First-principles data

When Si: the Si(001) surface with 1 Cl and 2 Ge added, structure 4edf49 is calculated with r2SCAN meta-GGA, the energy change from the start is -1.47 eV.
When HfO2: monoclinic HfO2 with 2 F and 1 Ti added, and 1 Hf and 1 O removed, structure 080b5b is calculated with PBEsol, the energy change from the start is -1.03 eV.